crystal, space group, case, theory, remark, result
Mo2SeS3, -, "sheet, +1.6% biaxial strain in its plane", DFT-PBE, without LO-TO splitting, highest Γ-point phonon frequency 433 1/cm
AlB₅In₂N₈, P3m1, under biaxial strain of -2% in the (0001) plane, DFT-PBE, -, DOS near EF (about ±0.4 eV) 0.089 states/eV per atom; ΔE vs. the undeformed cell 10.75 meV/atom; mean in-plane normal stress in the tension-positive convention -9.744 GPa
cubic strontium stannate, Pm-3m, -, DFT-PBE, without LO-TO splitting, highest Γ-point phonon frequency 653 1/cm
As₂Nb₃Sb₂Ta, Cm, -, MACE-MPA-0 (machine-learned potential), -, incompressibility 160 GPa